HSE06 gives the (100) MoNi8 surface (I4/mmm, no. 139) (11.2 Å film) (remark: doubtful: the cells may be in different spin or electronic states, so their differences needn't come from the stated change) a vacuum work function of 4.8 eV.
PBEsol gives the (11-20) RbCrF6 surface (R-3, no. 148) (11.3 Å film) a vacuum work function of 7.2 eV.
r²SCAN gives the (010) surface of Mo3GeSi5 (Imm2) (4.8 Å film) a vacuum work function of 4.8 eV.
r²SCAN+SOC predicts that the (100) surface of AuAl (Pnma) (12.4 Å film) has a vacuum work function of 4.4 eV.
r²SCAN predicts that the (100) surface of LaPd2SbP (P4/nmm) (4.5 Å film) has a vacuum work function of 4.4 eV.
SOGGA gives the (110) surface of Ti2Nb2CN3 (P4/mmm) (6.5 Å film) a vacuum work function of 3.0 eV.
HSEsol gives the (010) SnHgS2 surface (P-1, no. 2) (10.4 Å film) a vacuum work function of 5.3 eV.
HSE06 gives the (100) PtZn3 surface (I4/mmm, no. 139) (5.6 Å film) a vacuum work function of 4.4 eV.
HSE03 predicts that the (010) NbMo5 surface (C2/m, no. 12) (6.7 Å film) has a vacuum work function of 4.7 eV.
r²SCAN predicts that a (100)-cut slab of SrInN (about 10 Å thick (on the ordered crystal's own axes), with Li for the outermost In) has a vacuum work function of 2.4 eV.
r²SCAN+rVV10 predicts that the (10-10) Co5Ni surface (P-62m, no. 189) (14.8 Å film) has a vacuum work function of 4.5 eV.
PBEsol gives the (110) V9Ir surface (C2/m, no. 12) (7.9 Å film) a vacuum work function of 4.3 eV.
EV93 gives the (110) HfZrRuCo surface (F-43m, no. 216) (4.5 Å film) a vacuum work function of 3.4 eV.
PBEsol gives the (110) Ti4Fe5Al surface (P4/mmm, no. 123) (6.2 Å film) a vacuum work function of 4.6 eV.
HSE06 predicts that a (0001) film of Mn2Bi3 (about 9 Å thick) has a vacuum work function of 3.8 eV.
r²SCAN gives the (11-20) surface of Sc4Ru2PdGa (R-3m) (9.1 Å film) a vacuum work function of 3.8 eV.
HSE06 predicts that the (11-20) Ti3AgTe6 surface (R-3, no. 148) (9.8 Å film) has a vacuum work function of 5.0 eV.
r²SCAN gives the (111) Ag3ZnIn8 surface (Pm-3m, no. 221) (7.5 Å film) a vacuum work function of 4.0 eV.
HSE06 gives the (11-20) Sc4GaC2Sb surface (P-6m2, no. 187) (8.3 Å film) a vacuum work function of 2.8 eV.
PBEsol gives the (001) ZrTiGe surface (I4/mmm, no. 139) (22.3 Å film) a vacuum work function of 3.3 eV.
PBEsol gives the (111) Ti6In2O surface (Fm-3m, no. 225) (14.3 Å film) a vacuum work function of 4.5 eV.
PBEsol gives the (100) CaY2O2 surface (I4/mmm, no. 139) (7.8 Å film) a vacuum work function of 2.8 eV.
HSE06 gives a (110)-cut slab of YSc2Ni3 (about 9 Å thick, with Ti for the outermost Sc) a vacuum work function of 3.4 eV.
HSE06 predicts that the (010) La6GeTe3S2 surface (C2/m, no. 12) (12.9 Å film) has a vacuum work function of 2.4 eV.